{"compound": "MoTaHf₂S₄Se₄", "space_group": "#12", "method": "r2SCAN+D3(BJ)", "remark": "not the ground state", "mean distance d_avg of the 6 nearest atoms from the Mo site [Å]": 2.545}
{"compound": "MoSn₂S₂Se₄", "space_group": "#164", "method": "r2SCAN+rVV10", "mean distance d_avg of the 6 nearest atoms from the Mo site [Å]": 2.497}
{"compound": "MoTaTi₂C₄", "space_group": "#10", "method": "PBEsol", "mean distance d_avg of the 6 nearest atoms from the Mo site [Å]": 2.177}
{"compound": "Sn₂MoSe₆", "space_group": "#12", "method": "r2SCAN+rVV10", "mean distance d_avg of the 6 nearest atoms from the Mo site [Å]": 2.602}
{"compound": "TiMoCN", "space_group": "#10", "method": "PBEsol", "mean distance d_avg of the 6 nearest atoms from the Mo site [Å]": 2.161}
{"compound": "Sn₃MoS₆Se₂", "space_group": "#12", "method": "r²SCAN", "mean distance d_avg of the 6 nearest atoms from the Mo site [Å]": 2.474}
{"compound": "Mo2S3Te", "space_group": "Pm", "method": "r2SCAN+D3(BJ)", "mean distance d_avg of the 6 nearest atoms from the Mo site [Å]": 2.482}
{"compound": "MoPb₂CaO₆", "space_group": "#12", "method": "HSE06", "mean distance d_avg of the 6 nearest atoms from the Mo site [Å]": 1.917}